Simulation summary

Formula; Symmetry; Functional; Remark; Energy relative to the P312 order [meV/atom]
RbLiPtF6; P-31m; SCAN+rVV10; doubtful: it includes the strain energy of another functional's geometry; 594.5
YZrSbO6; P-31c; vdW-DF-cx; doubtful: it includes the strain energy of another functional's geometry; -2.339